First-principles data

Q: What does r²SCAN+SOC give for PtSiCSn (P3m1) (at 12 GPa)?
A: The near-Fermi-level density of states (DOS, window half-width ≈ 0.2 eV) is 0.247 states/eV per atom.

Task: estimate the LDA result for NbSnS$_{3}$Se (P3m1).
Answer: near-Fermi-level density of states (DOS, window half-width ≈ 0.2 eV) 0.386 states/eV per atom

Task: estimate the r²SCAN result for TaNbRu$_{5}$Pt (Pmm2).
Answer: near-Fermi-level density of states (DOS, window half-width ≈ 0.2 eV) 0.910 states/eV per atom

Task: estimate the SCAN result for PbCdSe$_{2}$ (P$\bar{6}$m2).
Answer: near-Fermi-level density of states (DOS, window half-width ≈ 0.2 eV) 0.306 states/eV per atom

Q: What does PBEsol give for orthorhombic PtSi (Pnma)?
A: The near-Fermi-level density of states (DOS, window half-width ≈ 0.2 eV) is 0.239 states/eV per atom.

Q: What does PBE give for Cs2AuTlI6 (P4/mmm) (at 2 GPa) (remark: doubtful)?
A: The near-Fermi-level density of states (DOS, window half-width ≈ 0.2 eV) is 0.242 states/eV per atom.

Task: estimate the vdW-DF-cx result for Bi$_{2}$O$_{2}$Te (I4/mmm).
Answer: near-Fermi-level density of states (DOS, window half-width ≈ 0.2 eV) 0.051 states/eV per atom

Q: What does revPBE give for In$_{3}$Sn (Cmmm) (-0.75% isotropic strain within the (010) plane)?
A: The near-Fermi-level density of states (DOS, window half-width ≈ 0.2 eV) is 0.455 states/eV per atom and the mean carrier speed at the Fermi energy is 9.792 10⁵ m/s.

Q: What does rSCAN give for BaAlPb (P-6m2)?
A: The near-Fermi-level density of states (DOS, window half-width ≈ 0.2 eV) is 0.489 states/eV per atom and the mean carrier speed at the Fermi energy is 5.826 10⁵ m/s.

Task: estimate the PBE result for a 2D sheet of NbWSe$_{3}$S (+3.2% in-plane biaxial strain).
Answer: near-Fermi-level density of states (DOS, window half-width ≈ 0.2 eV) 0.485 states/eV per atom

Q: What does WC give for MoTeO$_{4}$ (Cmmm)?
A: The near-Fermi-level density of states (DOS, window half-width ≈ 0.2 eV) is 0.301 states/eV per atom, the degree of spin polarisation around E$_{F}$ is 74.06 % and the largest local magnetic moment (spin contribution) is 1.552 Bohr magnetons.

Q: What does PBE give for PtAl$_{2}$ (I4/mmm) (using the CoAl$_{2}$ cell parameters)?
A: The near-Fermi-level density of states (DOS, window half-width ≈ 0.2 eV) is 0.365 states/eV per atom, the mean carrier speed at the Fermi energy is 6.237 10⁵ m/s, the C$_{11}$ is 244.1 GPa, the C$_{12}$ is 295.5 GPa, the C$_{13}$ is 324.1 GPa and the C$_{33}$ is 169.1 GPa.

Task: estimate the PBEsol result for YRu$_{2}$RhSi$_{2}$ (Cmmm) (+1.12% [100]/[001] shear strain).
Answer: near-Fermi-level density of states (DOS, window half-width ≈ 0.2 eV) 0.661 states/eV per atom, elastic strain energy 0.717 meV per atom and stress in shear 1.317 GPa

Q: What does PBE+D3(BJ) give for TaSSe (P6$_{3}$mc)?
A: The near-Fermi-level density of states (DOS, window half-width ≈ 0.2 eV) is 0.794 states/eV per atom.

Q: What does LDA give for Ru$_{2}$Se$_{3}$Te (P3m1)?
A: The near-Fermi-level density of states (DOS, window half-width ≈ 0.2 eV) is 0.822 states/eV per atom.

Task: estimate the PBEsol result for LaMnAu$_{2}$ (P4/mmm).
Answer: near-Fermi-level density of states (DOS, window half-width ≈ 0.2 eV) 0.654 states/eV per atom, mean carrier speed at the Fermi energy 4.402 10⁵ m/s, degree of spin polarisation around E$_{F}$ -23.49 % and largest local magnetic moment (spin contribution) 3.881 Bohr magnetons

Task: estimate the PBE result for TiNbAlC (P$\bar{6}$m2).
Answer: near-Fermi-level density of states (DOS, window half-width ≈ 0.2 eV) 0.342 states/eV per atom

Task: estimate the GFN1-xTB (tight binding) result for MoSi$_{4}$C$_{5}$ (P3m1).
Answer: near-Fermi-level density of states (DOS, window half-width ≈ 0.2 eV) 0.260 states/eV per atom, Hill shear modulus 104.2 GPa, VRH-averaged elastic modulus E 260.1 GPa, C$_{11}$ 344.4 GPa, C$_{12}$ 110.8 GPa and C$_{13}$ 76.69 GPa

Q: What does PBEsol give for Sb$_{2}$TiScO$_{6}$ (Pmm2)?
A: The near-Fermi-level density of states (DOS, window half-width ≈ 0.2 eV) is 0.266 states/eV per atom, the degree of spin polarisation around E$_{F}$ is 54.53 % and the largest local magnetic moment (spin contribution) is 0.366 Bohr magnetons.

Task: estimate the PBEsol result for Fe$_{4}$SeTe$_{3}$ (P$\bar{6}$m2) (remark: doubtful).
Answer: near-Fermi-level density of states (DOS, window half-width ≈ 0.2 eV) 0.952 states/eV per atom

Task: estimate the LDA (VWN) result for LuGdTe$_{2}$ (R$\bar{3}$m) (remark: doubtful).
Answer: near-Fermi-level density of states (DOS, window half-width ≈ 0.2 eV) 1.110 states/eV per atom and degree of spin polarisation around E$_{F}$ -54.98 %

Task: estimate the PBEsol result for Li$_{4}$Mg$_{2}$PbSn (R$\bar{3}$m) (-3% [0001] uniaxial strain).
Answer: near-Fermi-level density of states (DOS, window half-width ≈ 0.2 eV) 0.223 states/eV per atom

Q: What does rev-vdW-DF2 give for Pd3Au3Sn2 (R-3m)?
A: The near-Fermi-level density of states (DOS, window half-width ≈ 0.2 eV) is 0.438 states/eV per atom.

Task: estimate the PBE+SOC result for BaGe (Cmcm).
Answer: near-Fermi-level density of states (DOS, window half-width ≈ 0.2 eV) 0.287 states/eV per atom

Task: estimate the rev-vdW-DF2 result for AlB2-type TiB2 (P6/mmm).
Answer: near-Fermi-level density of states (DOS, window half-width ≈ 0.2 eV) 0.135 states/eV per atom

Task: estimate the r²SCAN+D3(BJ) result for NbMo$_{2}$S$_{3}$Se$_{3}$ (P3m1).
Answer: near-Fermi-level density of states (DOS, window half-width ≈ 0.2 eV) 0.280 states/eV per atom

Q: What does r²SCAN give for Ta$_{4}$WN$_{5}$ (P$\bar{6}$m2) (-2% [0001] uniaxial strain)?
A: The near-Fermi-level density of states (DOS, window half-width ≈ 0.2 eV) is 0.192 states/eV per atom, the elastic strain energy is 9.755 meV per atom and the uniaxial stress (+ tensile, − compressive) is -15.03 GPa.

Task: estimate the PBEsol result for Ni$_{4}$CuAl$_{3}$ (P4/mmm).
Answer: near-Fermi-level density of states (DOS, window half-width ≈ 0.2 eV) 0.504 states/eV per atom

Task: estimate the PBE result for AsSbSeTe$_{2}$ (Imm2).
Answer: near-Fermi-level density of states (DOS, window half-width ≈ 0.2 eV) 0.547 states/eV per atom

Task: estimate the PBEsol result for Cu2Sb (P4/nmm) (-1.5% uniaxial strain along [110], other dimensions held).
Answer: near-Fermi-level density of states (DOS, window half-width ≈ 0.2 eV) 0.282 states/eV per atom, elastic strain energy 1.654 meV per atom and uniaxial stress (+ tensile, − compressive) -2.340 GPa

Q: What does PBEsol+SOC give for Lu (P6$_{3}$/mmc)?
A: The near-Fermi-level density of states (DOS, window half-width ≈ 0.2 eV) is 1.727 states/eV per atom and the mean carrier speed at the Fermi energy is 2.889 10⁵ m/s.

Q: What does r²SCAN give for NiCoSi$_{2}$ (P4/mmm)?
A: The near-Fermi-level density of states (DOS, window half-width ≈ 0.2 eV) is 0.482 states/eV per atom and the mean carrier speed at the Fermi energy is 4.240 10⁵ m/s.